- Al<sub>2</sub>O<sub>3</sub> (amorphous) contacted on both sides by TiN(001), O atom (bonded to 3 Al at 1.76 to 1.92 Å; 4.1 Å into the amorphous Al2O3 from the electrode's outer plane) in a stack: PBEsol ΔSCF on r²SCAN geometries (remark: atoms' shifts narrowly missed their lab check; one small model of the interface; the stack has a lower, rebuilt form; the oxide's binding energies are probably too high) O 1s CEBE (zero at E<sub>F</sub>, scale calibrated to one measured line) 532.13 eV
- solid Ce(C5HMe4)3 (C5HMe4 has SMILES Cc1c(C)c(C)[cH-]c1C), molecular crystal, space group R-3, 2 formula units per primitive cell: rev-vdW-DF2 (remark: this method missed its lab check on differences between like compounds; melting and decomposition are ignored; this method overstates metal-organics' vapor pressures, on average over tenfold; this functional's sublimation energies depend on the pseudopotentials) log₁₀(P<sub>sat</sub>/Pa) at 25 °C -8.9, log₁₀(P<sub>sat</sub>/Pa) at 200 °C 0.8, log₁₀(P<sub>sat</sub>/Pa) at 250 °C 2.3, log₁₀(P<sub>sat</sub>/Pa) at 300 °C 3.6, T<sub>sub</sub>(P<sub>vap</sub> = 1 Torr) 516 K
- the reaction cyclo[C(CHC)CCCHCHCH]* → CCHCHCHC(C)CHC* on Ru(0001): rev-vdW-DF2 (remark: not checked against measurements) ΔE of reaction with adsorbates at infinite separation -0.30 eV
- amorphous indium gallium zinc oxide with an atomic ratio of In:Ga:Zn = 1:1:2, O atom (bonded to 1 In, 1 Ga and 2 Zn; 2.55 Å from the defect) at an O vacancy (charge 0; the missing O was bonded to 1 In, 1 Ga and 2 Zn; nearest metals Zn at 1.6 Å, Zn at 1.7 Å, In at 2.1 Å, Ga at 2.9 Å and Ga at 3.7 Å): DFT-r2SCAN (remark: such values missed their lab check; a learned potential made the glass; includes a lasting rearrangement of the glass; the sign means little, as η is near 1) ¹⁷O quadrupolar coupling constant C_Q 2.23 MHz, η (EFG) 0.97
- HfZrO4 (space group Pc), Si on Hf's site next to interstitial H, an ordered alloy, in its lowest form at each charge: DFT-HSE06 (remark: not checked against measurements) ΔE<sub>f</sub> (q = -1, E<sub>F</sub> = E<sub>VBM</sub>) at a hydrostatic volume change ΔV/V<sub>0</sub> = -1.5% 153 meV, ΔE<sub>f</sub> (q = -1, E<sub>F</sub> = E<sub>VBM</sub>) at a hydrostatic volume change ΔV/V<sub>0</sub> = +1.5% -151 meV, change in defect formation energy at -2% biaxial strain in the (001) plane for charge state -1, with the Fermi level at the VBM 274 meV, change in defect formation energy at +2% biaxial strain in the (001) plane for charge state -1, with the Fermi level at the VBM -358 meV, strain-induced shift in formation energy for charge state q = -1 with E<sub>F</sub> at the valence band maximum, uniaxial stress along [100], ε = -1% 28 meV, strain-induced shift in formation energy for charge state q = -1 with E<sub>F</sub> at the valence band maximum, uniaxial stress along [100], ε = +1% -34 meV
- the gas-phase dissociative ionization e⁻ + Zn(CH2tBu)Cl → ZnCl + CH2tBu⁺ (rearranged) + 2 e⁻: B2GP-PLYP-D3(BJ)//ωB97X-D3(BJ) (remark: not checked against measurements) thermochemical threshold at 0 K 9.52 eV
- a-TiO<sub>2</sub> slab with 4.1 surface OH per nm², reaction O-[C4H12NSi]* + MoO2Cl2 → O-MoOCl2(O[C4H12NSi])* at a full inhibitor layer of bis(dimethylamino)dimethylsilane (bound by SiMe2(NMe2)2 + H* → SiC4H12N* + C2H7N; 2.0 per nm²), slab cell with a surface area of 1.46 nm²: optB88-vdW//r²SCAN+rVV10 (remark: not checked against measurements; one patch of a glass that a learned potential made) transition-state energy referenced to the reactants at infinite separation -0.24 eV, transition-state energy relative to the adsorbed state 0.94 eV, ΔE<sub>r</sub> for forming the adsorbed products from the non-interacting reactants -1.11 eV
- lone gallium atom on a free-standing one-layer 1T-PtS<sub>2</sub> membrane with one missing S atom in the top face: HSE06+rVV10 on r²SCAN+rVV10 geometries (remark: the same calculation in r2SCAN+rVV10 missed its lab check; may not be converged) E<sub>TS</sub> (through-sheet penetration, free atom = 0) -1.52 eV, transition-state energy for passing through the sheet, relative to an adatom on the pristine sheet 0.21 eV